First-principles data

## gadolinium aluminate (GdAlO3) [R-3c, #167]
DFT (PBEsol) results
lattice constant a: 5.284 Å
unit cell dimension c: 12.69 Å

## ordered Ta0.25Nb0.75Sn2 [P422, #89]
r2SCAN meta-GGA results
theoretical density: 8.698 g/cm³
average distance from each atom to its closest neighbor: 2.899 Å
lattice constant a: 6.947 Å
unit cell dimension c: 5.575 Å
average distance from Ta to its 10 nearest neighbors: 2.921 Å
average distance from Nb to its 10 nearest neighbors: 2.925 Å

## Ir8Pd [I4/mmm]
PET-MAD-S 1.6 (machine-learned potential) results
compression modulus: 268 GPa

## BiSbSi3S9 [P6_3, #173]
PET-MAD-S 1.6 (machine-learned potential) results
Debye temperature ΘD from the average sound velocity: 219.9 K

## Ta2Mo [I4/mmm, #139], (110) surface, 6.8 Å slab
DFT (PBEsol) results
electronic density of states near the Fermi level (within about 0.2 eV): 1.031 states/eV per atom

## VTaO4 [P21/c], (001) surface, 7.5 Å film
r2SCAN+D3(BJ) results
electron affinity (EA): 4.37 eV

## K2IrO4 [C2/m]
r2SCAN+D3(BJ)-ATM results
remark: doubtful: differences from other cells or methods may come from unequal k-meshes, smearings or other settings
maximum site-projected spin moment: 0.408 μ_B

## ordered Hf0.5Ti0.5Si2 [F222, #22], (110) surface, 4.2 Å slab
DFT (PBEsol) results
surface energy σ: 2.14 J m⁻²

## InGa3N2As2 [R3m, #160], (11-20) surface, 7.2 Å slab
DFT (PBEsol) results
surface energy σ: 0.09 J m⁻²

## ZrRh3Zn2 [P-3m1, #164], neutral Rh-on-Zn antisite defect (Rh_Zn) (site 3 of 3), 36-atom supercell, referenced to the pure elements
r2SCAN meta-GGA results
formation energy: 1.84 eV

## La2WN4 [Fddd, #70], (010) surface, 8.0 Å slab
HSE06 hybrid DFT results
electron affinity (EA): 2.99 eV

## MgIrZn2 [I4/mmm, #139]
r2SCAN+rVV10+SOC results
electronic density of states near the Fermi level (within about 0.4 eV): 0.349 states/eV per atom

## TiCr2 [Fd-3m, #227], As substitutional on Cr (As_Cr), 1/16 substitution
r2SCAN meta-GGA results
energy of substitution: -1.55 eV

## Hf5N4 [I4/m, #87], (101) surface, 11.5 Å slab
DFT-LDA results
workfunction: 3.56 eV

## Ba2ThCu2Se5 [C2/m], (010) surface, 8.4 Å film
HSE06 hybrid DFT results
surface energy σ: 0.60 J m⁻²

## Li2NiO2 [P-3m1, #164], (0001) surface, 14.8 Å slab
LAK results
ionization potential: 3.12 eV

## La2CoAl8 [P4/mmm]
MS-B86bl results
electronic density of states near the Fermi level (within about 0.4 eV): 0.344 states/eV per atom

## La3RhAl3Sn2 [P-62m, #189], (10-10) surface, 12.9 Å slab
rev-vdW-DF2 results
remark: doubtful: it includes the strain energy of another functional's geometry
surface energy σ: 0.95 J m⁻²

## Zr2Ga [P6_3/mmc, #194], neutral Zr interstitial (Zr_i), calculated in a cell of 36 atoms
HSE06 hybrid DFT results
electronic density of states near the Fermi level (within about 0.4 eV): 0.640 states/eV per atom

## ordered Al0.5Ga0.5Se [Cm, #8]
SCAN+rVV10 results
remark: doubtful: the cell isn't fully relaxed
harmonic average of the effective mass of holes over crystal directions: 0.386 m_e
mixing energy relative to GaSe and AlSe in the R-3m structure: -20.45 meV/atom

## Ca6SeS5 [C2/m, #12]
HSE06 hybrid DFT results
ΔHf: -2.28 eV per atom

## MnFeAl2 [Cmcm, #63], (110) surface, 8.1 Å slab
DFT (PBEsol) results
net spin moment: 0.91 μ_B/atom

## Pt4Zn3Ga [C2/m, #12], Tl substitutional on Ga (Tl_Ga), 1/4 substitution
r2SCAN+D3(BJ) results
electronic density of states near the Fermi level (within about 0.4 eV): 0.207 states/eV per atom

## InGa2Te4 [I-42m, #121], (101) surface, 16.3 Å slab
AM05 results
workfunction: 4.89 eV